Computed values

In experiments on GaSe (P-6m2), the smallest direct gap is 2.03 eV (ε, single crystal, optical absorption). At the G0W0 from r²SCAN level, GaSe (P-6m2) (start: r²SCAN) shows a minimum direct G0W0 band gap (r2SCAN starting point) of 2.18 eV and a ΔEg (direct minus fundamental, G0W0 from r²SCAN) of 0.00 eV.